Al<sub>3</sub>Ga<sub>3</sub>In<sub>2</sub>N<sub>8</sub> (space group Cm) | DFT-PBE | shortest distance from In to its first shell of neighbours 2.102 Å | longest distance from In to its first shell of neighbours 2.155 Å
ordered In<sub>0.8</sub>Ga<sub>0.2</sub>Sb (space group Cm) | DFT-PBE | shortest distance from In to its first shell of neighbours 2.858 Å | longest distance from In to its first shell of neighbours 2.878 Å
InScY<sub>2</sub>N<sub>4</sub> (space group Cm) | DFT-PBEsol | shortest distance from In to its first shell of neighbours 2.320 Å | longest distance from In to its first shell of neighbours 2.551 Å
Ga<sub>2</sub>In<sub>6</sub>Se<sub>5</sub>S<sub>3</sub> (space group Pm) | PBE+D3(BJ) | shortest distance from In to its first shell of neighbours 2.518 Å | longest distance from In to its first shell of neighbours 2.778 Å
InNaI<sub>2</sub>O<sub>6</sub> (space group Pc) | DFT-PBEsol | shortest distance from In to its first shell of neighbours 1.938 Å | longest distance from In to its first shell of neighbours 2.187 Å
InAg<sub>2</sub> (space group Cm) | DFT-r2SCAN | shortest distance from In to its first shell of neighbours 2.921 Å | longest distance from In to its first shell of neighbours 3.152 Å
Al<sub>3</sub>In<sub>2</sub>Sc<sub>3</sub>N<sub>8</sub> (space group Cm) | DFT-PBE | shortest distance from In to its first shell of neighbours 2.241 Å | longest distance from In to its first shell of neighbours 2.360 Å
Sc5AlIn2N8 (space group P2) | DFT-PBEsol | shortest distance from In to its first shell of neighbours 2.268 Å | longest distance from In to its first shell of neighbours 2.415 Å
In<sub>3</sub>Sc<sub>2</sub>Y<sub>3</sub>N<sub>8</sub> (space group Cm) | DFT-r2SCAN | shortest distance from In to its first shell of neighbours 2.326 Å | longest distance from In to its first shell of neighbours 2.407 Å
InCuBr<sub>4</sub> (space group C2/m) | PBE+D3(BJ) | shortest distance from In to its first shell of neighbours 2.645 Å | longest distance from In to its first shell of neighbours 2.756 Å
Ga<sub>3</sub>InPAs<sub>3</sub> (space group Pm) | DFT-PBEsol | shortest distance from In to its first shell of neighbours 2.524 Å | longest distance from In to its first shell of neighbours 2.584 Å
ordered In<sub>0.875</sub>Ga<sub>0.125</sub>As (space group Pm) | DFT (LDA) | shortest distance from In to its first shell of neighbours 2.593 Å | longest distance from In to its first shell of neighbours 2.650 Å
InCuTe<sub>2</sub> (space group C2/m) | DFT-PBE | shortest distance from In to its first shell of neighbours 3.068 Å | longest distance from In to its first shell of neighbours 3.083 Å
In<sub>3</sub>Se<sub>2</sub>S (space group Cm) | PBE+D3(BJ) | shortest distance from In to its first shell of neighbours 2.543 Å | longest distance from In to its first shell of neighbours 2.795 Å
Al<sub>2</sub>InN<sub>3</sub> (space group Cc) | DFT-PBEsol | shortest distance from In to its first shell of neighbours 2.128 Å | longest distance from In to its first shell of neighbours 2.169 Å
Ag<sub>5</sub>In<sub>3</sub>O<sub>4</sub> (space group C2/m) | DFT-PBE | shortest distance from In to its first shell of neighbours 2.253 Å | longest distance from In to its first shell of neighbours 2.371 Å
ordered In<sub>0.75</sub>Al<sub>0.25</sub>As (space group Cm) | DFT-PBEsol | shortest distance from In to its first shell of neighbours 2.603 Å | longest distance from In to its first shell of neighbours 2.656 Å
Ga<sub>2</sub>InAl<sub>5</sub>Sb<sub>2</sub>As<sub>6</sub> (space group Pm) | DFT-PBEsol | shortest distance from In to its first shell of neighbours 2.601 Å | longest distance from In to its first shell of neighbours 2.778 Å
InNa<sub>5</sub>Ge<sub>2</sub> (space group P2<sub>1</sub>/m) | DFT-PBEsol | shortest distance from In to its first shell of neighbours 2.523 Å | longest distance from In to its first shell of neighbours 2.542 Å
In<sub>2</sub>Ag<sub>2</sub>Si (space group Cm) | DFT-PBEsol | shortest distance from In to its first shell of neighbours 2.892 Å | longest distance from In to its first shell of neighbours 3.435 Å
thortveitite-type In<sub>2</sub>Ge<sub>2</sub>O<sub>7</sub> (space group C2/m) | DFT-PBEsol | shortest distance from In to its first shell of neighbours 2.126 Å | longest distance from In to its first shell of neighbours 2.215 Å
Al<sub>3</sub>In<sub>3</sub>PAs<sub>5</sub> (space group Cm) | DFT-PBEsol | shortest distance from In to its first shell of neighbours 2.565 Å | longest distance from In to its first shell of neighbours 2.643 Å